Compound  System  Theory  Remark  Electronic energy of the third transition state relative to the separated reactants (Y-O forms and Y-O breaks) [kJ/mol]
the aqueous cleavage of the Y-O bond of Y(OH)F(H2O)-OY(OH)2(H2O) (a cluster model of Y2O3) by HF2⁻  3 further explicit waters, etchant at 1 mol/L, a path on which the metal first binds the new group  ωB97M-V/SMD//B3LYP-D4  this method missed its lab check; includes the metal's uptake of water; the metal may hold too few waters; forms with a further bridge, which can be much lower, were left out  -176.0